Computed values

With SevenNet-l3i5 (machine-learned potential), we obtain for Fe4Co3Pd (Im-3m) (+3% uniaxial strain along [111]) an E(ε) − E(0) of 6.682 meV atom⁻¹ and a σ_uniaxial (tensile > 0) of 5.792 GPa.